{"formula": "AuRbSeO2", "sg": "No. 15", "xc": "DFT (r2SCAN)", "formation energy from the elements [eV/atom]": -0.73}
{"formula": "Ag2MgSrBa2", "sg": "No. 139", "xc": "hybrid DFT (HSE06)", "formation energy from the elements [eV/atom]": -0.16}
{"formula": "GaAlIn2N3As", "sg": "No. 8", "xc": "DFT (r2SCAN)", "formation energy from the elements [eV/atom]": -0.30}
{"formula": "Ga2InIr3Fe3Ti3", "sg": "No. 44", "xc": "r2SCAN+rVV10", "formation energy from the elements [eV/atom]": -0.51}
{"formula": "Ga4PAsSb2", "sg": "No. 156", "xc": "AM05", "formation energy from the elements [eV/atom]": -0.18}
{"formula": "B7N6As", "sg": "No. 160", "xc": "DFT (LDA)", "remark": "doubtful: it includes the strain energy of another functional's geometry", "formation energy from the elements [eV/atom]": -1.14}
{"formula": "BiAgBaS3", "sg": "No. 11", "xc": "DFT (PBEsol)", "formation energy from the elements [eV/atom]": -0.94}
{"formula": "Cd2SeTe", "sg": "I-42d", "xc": "DFT (r2SCAN)", "formation energy from the elements [eV/atom]": -0.65}
{"formula": "Al2Ni2Co4NbTi3", "sg": "No. 8", "xc": "vdW-DF-cx", "remark": "doubtful: it includes the strain energy of another functional's geometry", "formation energy from the elements [eV/atom]": -0.43}
{"formula": "Zn5Se3Te2", "sg": "No. 12", "xc": "PET-OMAD-S (machine-learned potential)", "formation energy from the elements [eV/atom]": -0.31}
{"formula": "SnMgAu2Sr", "sg": "No. 119", "xc": "DFT (r2SCAN)", "formation energy from the elements [eV/atom]": -0.66}
{"formula": "Ti2NbTa3C6", "sg": "No. 156", "xc": "hybrid DFT (HSE06)", "formation energy from the elements [eV/atom]": -0.86}
{"formula": "PtB", "sg": "No. 164", "xc": "SevenNet-l3i5 (machine-learned potential)", "formation energy from the elements [eV/atom]": -0.15}
{"formula": "SnZn2Se4", "sg": "No. 82", "xc": "SevenNet-l3i5+D3(BJ) (machine-learned potential)", "formation energy from the elements [eV/atom]": -0.51}
{"formula": "GaZrSi", "sg": "No. 187", "xc": "DFT (r2SCAN)", "formation energy from the elements [eV/atom]": -0.38}
{"formula": "Ni5Au", "sg": "P4/mmm", "xc": "hybrid DFT (HSE06)", "remark": "doubtful", "formation energy from the elements [eV/atom]": -0.02}